With r2SCAN, we obtain for C_B in hexagonal boron nitride (at the measured lattice, charge -1, atom: B with 3 N at 1.43 to 1.46 Å, 2.5 Å from the defect) a ground-state Bader charge of B of 2.20 e and a defect-induced change in the Bader charge on boron of -0.02 e.